First-principles data

Compound & Space group & Theory & Energy relative to the P-421m order [meV/atom] \\
\hline
ordered Ge$_{0.5}$Si$_{0.5}$O$_{2}$ & Immm, #71 & rigid-ion Morse (force field) & -0.281 \\